Simulation summary

LAK on r2SCAN geometries predicts that a Zn atom (bonded to 4 O; 3.61 Å from the defect) at an O vacancy holding one H (charge -1; as H on metal; the missing O was bonded to 2 Ga and 1 Zn; nearest metals Ga at 1.6 Å, Zn at 1.6 Å, Ga at 1.9 Å, Zn at 3.6 Å and Ga at 3.8 Å) in amorphous InGaZnO4 (remark: such values missed their lab check; a learned potential made the glass; metals trap two of the electrons, and in HSE06 such forms are almost never as stable as charge +1; includes a lasting rearrangement of the glass) has a quadrupole coupling C_Q of ⁶⁷Zn of 17.5 MHz.